First-principles data

Within HSE06 at r2SCAN's lattice, the O-O pair (Oᵢ–Oᵢ) in cubic yttrium oxide (space group Ia-3, cubic) (C1 geometry, q = 0) is found to have a shortest O–O bond length at the defect of 1.440 angstrom and an O–O distance, 2nd shortest at the defect of 1.447 angstrom.